DFT results

We ran r2SCAN meta-GGA on Sr3Rh2Ga9 in Immm and found that its ε_2 at 3 eV excluding the intraband (Drude) term is 12 and its ε_2 at 5 eV excluding the intraband (Drude) term is 7.1.
When Mg₈Cu in I4/mmm, #139 is calculated with r2SCAN meta-GGA, the formation energy per atom is 0.0 eV/atom.
When Ca₂ZnGa in Fm3̄m, #225 is calculated with r2SCAN meta-GGA, the elastic modulus c11 is 58.3 GPa, the elastic modulus c12 is 31.4 GPa and the elastic modulus c44 is 42.4 GPa.
We ran r2SCAN meta-GGA on Ag₂PdF₈ in P2₁/c, #14 and found that its average electron effective mass is 3.10 m0.